| compound | symmetry | theory | result |
|---|---|---|---|
| Hg3CrSe2F6 | P-3m1 | r²SCAN+U+rVV10 | Cr local moment 1.63 Bohr magnetons |
| BaSbTeO6 | P312 | r²SCAN | Te local moment 0.09 Bohr magnetons; O local moment 0.08 Bohr magnetons |
| CuMnTe4 | P2/m | r²SCAN+rVV10 | Mn local moment 3.91 Bohr magnetons |
| Sr2NiCuN | P4/mmm | r²SCAN | Ni local moment 0.36 Bohr magnetons; N local moment 0.13 Bohr magnetons |
| NaCrVCl6 | P-31c | r²SCAN+U | Cr local moment 2.83 Bohr magnetons; V local moment 2.46 Bohr magnetons |
| Ca2PuRuO6 | P21/c | r²SCAN+U | Pu local moment 3.49 Bohr magnetons; Ru local moment -1.13 Bohr magnetons |
| Ca5Al | Pnma | r²SCAN | Al local moment 0.12 Bohr magnetons |
| Zn2MnAl3S8 | R-3m | r²SCAN | Mn local moment 3.77 Bohr magnetons |